r2SCAN+rVV10//rev-vdW-DF2 gives Mo(HN(CH3)2)(N(CH3)2)3(NH) adsorbed on Mo/N-terminated β-Mo2N(001) (remark: the same calculation in rev-vdW-DF2 missed its lab check) a formation energy w.r.t. Mo(s) + CH₄(g) + NH₃(g) + H₂(g) of 4.05 eV.
B2GP-PLYP-D3(BJ)//ωB97X-D3(BJ) predicts that the gas-phase dissociative electron attachment e⁻ + Rh(dmae)2 → Rh(dmae)⁻ + dmae (dmae: 2-dimethylaminoethoxo) (remark: not checked against measurements; a ground state's spin is unsure) has a thermodynamic threshold energy at 0 K of 4.66 eV.
binary-encounter-Bethe (BEB) theory on Hartree-Fock orbitals with an ωB97M-V threshold predicts that gaseous Fe(CO)(NO) (name: carbonyl(nitrosyl)iron) (remark: not checked against measurements; its ionization threshold is unsure; Hartree-Fock's electronic state may differ from DFT's; spin-contaminated) has an ionization rate constant Kiz for Maxwellian electrons at Te = 2 eV of 3e-16 m³/s, an ionization rate constant Kiz for Maxwellian electrons at Te = 3 eV of 1.7e-15 m³/s, an ionization rate constant Kiz for Maxwellian electrons at Te = 5 eV of 9.6e-15 m³/s and an ionization rate constant Kiz for Maxwellian electrons at Te = 10 eV of 4.9e-14 m³/s.
DD-RSH-CAM gives an aluminum interstitial defect in alpha-silicon nitride [P31c, No. 159] (remark: a lower state may be missing; the guest may have taken a host atom's site; a charge may not be stable; this method missed its lab check) a transition level ε(-1/-2) measured from the VBM of 5.46 eV and a transition level ε(-1/-2) measured down from the CBM of 1.79 eV.
DD-PBE0 on HSE06 geometries gives substitutional magnesium on the zirconium site in monoclinic zirconia [P2₁/c, No. 14] (charge -1, spin 1/2, about C1 symmetry, nucleus: Zr with 7 O at 2.05 to 2.25 Å, 2.25 Å from the atom with the most spin) (remark: this charge is never the stable one) a ⁹¹Zr nuclear quadrupole coupling constant (NQCC) of -28.8 MHz and a N↑ − N↓ in the atom's Voronoi cell of -0.013 electrons.
r2SCAN+rVV10 predicts that Ru_3 on NH-terminated TiN(111), NH filling every site of the next N layer (lowest-energy 2D structure, lying flat) (remark: its magnetic state differs between methods; an idealized termination; the flat form isn't level) has a shortest intracluster Ru–Ru distance of 2.24 Å, a shortest distance to a surface N atom of 2.01 Å, a cluster charge by Bader (QTAIM) partitioning of 0.63 e, a Hirshfeld-partitioned net spin moment on the supported cluster of 4.2 μ_B and an adhesion energy relative to the free cluster frozen in its supported geometry (positive = bound) of 3.26 eV.
B2GP-PLYP-D3(BJ)//ωB97X-D3(BJ) gives the gas-phase dissociation IrF(NH2) → Ir(NH2) + F (remark: not checked against measurements; a ground state's spin is unsure; spin-contaminated) a bond dissociation energy at 0 K of 4.62 eV.
PBEsol + Landauer transport gives tantalum impurity at the Σ5 (210)[001] symmetric tilt boundary in fcc copper (sitting substitutionally on Cu positions, solute excess counted as 3.5 solute atoms per nm²) (remark: the same calculation in r2SCAN missed its lab check on pure metals' clean boundaries; may not be converged) an added area-specific resistance vs. the undoped boundary of 0.536 fΩ m², a resistance-area product of 0.675 fΩ m², an average probability of electron reflection of 43.9 % and a Landauer conductance per unit area of 0.6506 ×10¹⁵ S/m².
rev-vdW-DF2//r2SCAN+rVV10 predicts that the reaction Ru(tmm)(CO)3 → Ru(tmm)(CO)2* + CO* (Ru(tmm)(CO)3 = tricarbonyl(trimethylenemethane)ruthenium) at a full inhibitor layer of C6H6 (bound by C6H6 → C6H6*; 2.5 per nm²) on clean Ru(0001) surface (surface cell area 1.57 nm²) (remark: not checked against measurements; includes a rearrangement of the surface; the inhibitors move aside, over an unknown barrier; the top may be a constrained point on the way into the layer) has a transition-state energy relative to the separated reactants of 1.21 eV and a TS energy on the inhibited surface relative to that on the uninhibited surface, each at its best site of 4.55 eV.
a collision-limit estimate on ωB97M-V//PBE0-D3(BJ) predicts that the gas-phase reaction GaH2(CF3) → GaH2 + CF3 (remark: not checked against measurements) has a log₁₀ of the upper-bound high-pressure-limit rate coefficient in s⁻¹ at 200 °C of -16.9, a log₁₀ of the upper-bound high-pressure-limit rate coefficient in s⁻¹ at 300 °C of -10.9 and a log₁₀ of the upper-bound high-pressure-limit rate coefficient in s⁻¹ at 400 °C of -6.7.
PBE0-D3(BJ)/SMD//B3LYP-D4 gives the aqueous cleavage of the Si-N bond of Si(OH)3-NH2 (a cluster model of silicon nitride) by acetic acid (explicit solvation by 3 further H2O, 1 mol dm⁻³ etchant, by an associative mechanism) (remark: this method missed its lab check; ωB97M-V's Si-N barriers are far below those from measured etch rates) a ΔG‡(25 °C, largest rise from reactants or any earlier minimum) of 32.4 kJ/mol and a log10 of the per-bond transition state theory rate in s⁻¹ at 25 °C in 1 M etchant of 7.1.
ωB97M-V//r2SCAN+rVV10 gives the reaction SiH2(g) + H* → SiH3* (insertion in a surface bond) at a surface C atom at a step's edge on H-covered 4H-SiC(0001) with bilayer steps (2.62 nm² cell) (remark: not checked against measurements; a structure isn't fully relaxed) a ΔE_ads before reaction (negative if bound) of -0.26 eV and a product energy referenced to the separated reactants of -2.25 eV.